transition state of the gas-phase ligand metathesis of MoOF₄ with BCl₃ yielding MoOClF₃ and BCl₂F, singlet path, step 2 of 2 | ωB97X-D3(BJ) | length of the Mo–F bond that is cleaved in the reaction: 2.33 Å | MBO(Mo–F) for the bond broken during the reaction: 0.20 | length of the B–Cl bond that is cleaved in the reaction: 2.42 Å | MBO(B–Cl) for the bond broken during the reaction: 0.32 | separation of the molybdenum and chlorine atoms between which the reaction forms a bond: 2.43 Å | Mo-Cl MBO (bond formed on reaction): 0.81
transition state for the protolysis reaction MoF₅ + (CH₃)₂NNH₂ → Mo(CH₃N(CH₃)NH)F₄ + HF in the gas phase, doublet path | ωB97X-D3(BJ) | d(Mo–F) of the breaking bond: 2.21 Å | order of the breaking molybdenum-fluorine bond from Mayer analysis: 0.40 | d(H–N) of the breaking bond: 1.33 Å | order of the breaking hydrogen-nitrogen bond from Mayer analysis: 0.36 | length of the developing molybdenum–nitrogen bond: 2.09 Å | Mayer bond index for the forming Mo-N bond: 1.20